Calculated properties

Q: What does r2SCAN+rVV10 with HSE06 band edges give for a vertical MgAl$_2$Se$_4$/phosphorene heterostructure of monolayers (remark: this method failed a lab check: barrier for holes)?
A: The VBM of phosphorene relative to MgAl$_2$Se$_4$ is -0.00675 eV.

Task: estimate the r2SCAN+rVV10 with HSE06 band edges result for GeH on SiH (remark: this method failed a lab check: barrier for holes).
Answer: VBM of SiH relative to GeH -0.445 eV

Q: What does r2SCAN+rVV10 with HSE06 band edges give for a vertical PtSeTe/MoSSe heterostructure of monolayers (remark: this method failed a lab check: barrier for holes)?
A: The VBM of MoSSe relative to PtSeTe is -0.711 eV.

Q: What does r2SCAN+rVV10 with HSE06 band edges give for a vertical MoSe$_2$/GeSe heterostructure of monolayers (remark: this method failed a lab check: barrier for holes)?
A: The VBM of GeSe relative to MoSe$_2$ is 0.577 eV.

Task: estimate the r2SCAN+rVV10 with HSE06 band edges result for a vertical MoSe$_2$/WSeTe heterostructure of monolayers (remark: this method failed a lab check: barrier for holes).
Answer: VBM of WSeTe relative to MoSe$_2$ 0.872 eV

Task: estimate the r2SCAN+rVV10 with HSE06 band edges result for a vertical Sb$_2$Te$_2$Se/In2Se3-tet heterostructure of monolayers (remark: this method failed a lab check: barrier for holes).
Answer: VBM of In$_2$Se$_3$-tet relative to Sb$_2$Te$_2$Se -0.196 eV

Task: estimate the r2SCAN+rVV10 with HSE06 band edges result for a vertical GaS/Bi$_2$Se$_3$ heterostructure of monolayers (remark: this method failed a lab check: barrier for holes).
Answer: VBM of Bi$_2$Se$_3$ relative to GaS 0.517 eV

Q: What does r2SCAN+rVV10 with HSE06 band edges give for a vertical BN/InSe heterostructure of monolayers (remark: this method failed a lab check: barrier for holes)?
A: The VBM of InSe relative to BN is 0.237 eV.

Q: What does r2SCAN+rVV10 with HSE06 band edges give for PtSe2 on SnS2 (remark: this method failed a lab check: barrier for holes)?
A: The VBM of SnS$_2$ relative to PtSe$_2$ is -1.53 eV.